Computed values

When trigonal Na4Ce2Cl9 (P-3c1, no. 165) is calculated with r2SCAN+U, the saturation magnetic polarisation J_s is 0.084 T.
When tetragonal Ba2NpO4 (I4/mmm, no. 139) is calculated with r2SCAN, the saturation magnetic polarisation J_s is 0.26 T.
When monoclinic CrHI4 (C2/c, no. 15) is calculated with r2SCAN+U+rVV10, the saturation magnetic polarisation J_s is 0.16 T.
When cubic YHfFe4 (F-43m, no. 216) is calculated with r2SCAN, the saturation magnetic polarisation J_s is 0.88 T and the spin polarization ratio at the Fermi level is 0.0 %.
We ran r2SCAN on tetragonal Y5Cu2Ag (I4/mcm, no. 140) and found that its saturation magnetic polarisation J_s is 0.046 T and its spin polarization ratio at the Fermi level is 3 %.
We ran r2SCAN on cubic Ba12Pd6Au (Im-3, no. 204) and found that its saturation magnetic polarisation J_s is 0.040 T and its spin polarization ratio at the Fermi level is 3 %.
We ran r2SCAN on monoclinic La4Al (C2/m, no. 12) and found that its saturation magnetic polarisation J_s is 0.050 T and its spin polarization ratio at the Fermi level is -22 %.
We ran r2SCAN on Ba3PdIn (C2/m) and found that its saturation magnetic polarisation J_s is 0.007 T and its spin polarization ratio at the Fermi level is -23 %.
When tetragonal La5PtCu2 (I4/mcm, no. 140) is calculated with r2SCAN, the saturation magnetic polarisation J_s is 0.10 T and the spin polarization ratio at the Fermi level is 9 %.
When Cr4Co8Al3Ge (R-3m) is calculated with r2SCAN, the saturation magnetic polarisation J_s is 0.83 T and the spin polarization ratio at the Fermi level is 98 %.
We ran r2SCAN+U+rVV10 on RbCo2SnCl8 (R-3) and found that its saturation magnetic polarisation J_s is 0.19 T.
When triclinic TlPuGeS4 (P-1, no. 2) is calculated with r2SCAN+rVV10, the saturation magnetic polarisation J_s is 0.33 T.